Computed values

rhombohedral LaAuO2 (R-3m, rhombohedral) was studied in PBEsol+D3, where its theoretical minimum direct band gap equals 2.678 eV.
The (11-20) surface of ZnSiN2 (P3m1) (7.7 Å film) was studied in r2SCAN+D3(BJ), where its theoretical minimum direct band gap equals 1.433 eV.
A (110)-oriented surface of tetragonal CsTlClI (P4mm, tetragonal) (d_slab = 3.4 Å) was studied in r2SCAN+D3(BJ), where its theoretical minimum direct band gap equals 3.280 eV.
HfWN2O2 (Pc) was studied in PBEsol, where its theoretical minimum direct band gap equals 1.159 eV.
Within HSE03, the (100) surface of Sc3InN4 (I4/mmm) (6.8 Å film) is found to have a theoretical minimum direct band gap of 2.068 eV.
A (100)-oriented surface of orthorhombic PbCaH4 (Pmn21, orthorhombic) (d_slab = 7.2 Å) was studied in PBE, where its theoretical minimum direct band gap equals 1.438 eV.
tetragonal Pb3S2Se (I4/mmm, tetragonal) was studied in PBEsol, where its theoretical minimum direct band gap equals 0.154 eV.
In the lab, bulk As2Se3 (phase not stated) shows a smallest direct gap of 2.0 eV (single crystal, 300 K, optical absorption). A sheet of monoclinic As2Se3 (P21/c) (1 layer) was studied in r2SCAN+rVV10, where its theoretical minimum direct band gap equals 2.252 eV.